Simulation summary

formula	symmetry	system	functional	result
MnFe$_2$Ni$_3$(100) surface	#129	d$_{slab}$ = 3.5 Å	PBEsol+DMFT	theoretical bandgap 0.0 eV
Ac$_2$S$_2$Te	#164	-	r²SCAN+D4	electron effective mass m* 0.57 m_e
epsilon-molybdic anhydride	-	Te$_{\mathrm{Mo}}$ center, 1 out of 8	r²SCAN+rVV10	lattice parameter along the a axis 3.845 Å; b-axis lattice constant 3.716 Å; lattice parameter c 7.068 Å; avg. dopant–NN distance (4 neighbors) 1.893 Å; volumetric strain based on volume per atom -0.779 %
TaNi$_5$	#65	Hf$_{\mathrm{Ta}}$ center, 1 out of 6	DFT-PBEsol	N(E) within ~0.4 eV of E$_F$ 0.933 states/eV per atom
Ti$_2$Ru$_3$Al(110) surface	#123	d$_{slab}$ = 8.6 Å	DFT-r2SCAN	work function φ 4.6 eV
Zn3Ga2Ge3N8	P-4	Sb substituting for Ge (site 1 of 2), 16.7% Sb	DFT-r2SCAN	theoretical widest gap in the density of states around E$_F$ 1.348 eV; theoretical energy gap between occupied and unoccupied states 0.000 eV
VPd$_2$Au$_2$(110) surface	#139	d$_{slab}$ = 7.8 Å	MS-B86bl	work function φ 4.8 eV
Fe	-	(0001) film, about 8 Å thick	DFT-PBEsol	N(E) within ~0.2 eV of E$_F$ 1.476 states/eV per atom; spin polarisation near the Fermi level 7.03 %; maximum site-projected spin moment 1.295 Bohr magnetons